When the (010) LiAuP2 surface in C2/m (4.8 Å thin film) is calculated with TM, the ionization energy is 4.6 eV.
When the (100) Cu2InAlS2Se2 surface in C2 (8.3 Å thin film) is calculated with PBEsol, the ionization energy is 4.8 eV.
When the (100) RbAuS2 surface in Cmcm (8.5 Å thin film) is calculated with HSE06, the ionization energy is 5.0 eV.
When the (001) TlI3 surface in Pnma (9.6 Å thin film) is calculated with HSE12, the ionization energy is 7.0 eV.
We ran r2SCAN on an atomically thin sheet of Hf3Zr2Se10 and found that its ionization energy is 6.0 eV.
When the (0001) tysonite-type BiF3 surface (3.6 Å thin film) is calculated with HSE06, the ionization energy is 9.2 eV.
When the (110) K2NaRhF6 surface in Fm-3m (5.9 Å thin film) is calculated with HSE06, the ionization energy is 6.5 eV.
We ran HISS on a neutral Zr vacancy in a sheet of Zr2TiS6 (27-atom cell) (remark: doubtful) and found that its ionization energy is 7.5 eV.
When the (010) surface of Bi5Sb7 in Cm (19.9 Å film) is calculated with HSE06, the ionization energy is 4.6 eV.
When an atomically thin sheet of Bi2Sb2S3Se3 in Pmc21 (1-layer) is calculated with rev-vdW-DF2 (remark: doubtful), the ionization energy is 5.7 eV.
We ran r2SCAN+D3(BJ) on a sheet of Na2PtI6 in R-3 (1 layer) and found that its ionization energy is 6.6 eV.
When the (100) surface of CaPbO3 in Pnma (8.9 Å film) is calculated with LDA, the ionization energy is 6.3 eV.
When an atomically thin sheet of 1T-HfSe2 (number of layers: 4) is calculated with LDA, the ionization energy is 5.7 eV.
When the (100) K2NaI3 surface in Immm (7.2 Å thin film) is calculated with HSE06, the ionization energy is 5.9 eV.
When the (110) RbAuSeS2 surface in C2/c (10.9 Å thin film) is calculated with sX-LDA, the ionization energy is 5.7 eV.
When the S_O defect in a sheet of Sr2ZnO2I2 (1-in-8 replacement) is calculated with HSE06, the ionization energy is 6.0 eV.
We ran PBEsol on the (010) HfH2Se2 surface in C2/m (11.4 Å thin film) and found that its ionization energy is 5.6 eV.
When a neutral Po vacancy in a sheet of RhPoBr (36-atom cell) is calculated with r2SCAN (remark: doubtful), the ionization energy is 5.0 eV.
When the (110) surface of Ba2Hf3O8 in C2/m (5.7 Å film) is calculated with r2SCAN, the ionization energy is 5.1 eV.
When the (110) surface of CaBi2O4 in C2/m (13.3 Å film) is calculated with vdW-DF-C09, the ionization energy is 5.4 eV.
We ran r2SCAN+D3(BJ) on the (11-20) MgLuAlO4 surface in R3m (6.7 Å thin film) and found that its ionization energy is 5.7 eV.
We ran PBEsol on the (100) Pb5S4Te surface in Immm (8.5 Å thin film) and found that its ionization energy is 4.2 eV.
We ran HISS+SOC on a sheet of Ag2TeI6 in P-31m (1 layer) and found that its ionization energy is 6.6 eV.
When the (11-20) Hg2Zn2SeTe3 surface in P3m1 (6.6 Å thin film) is calculated with HSE06, the ionization energy is 5.9 eV.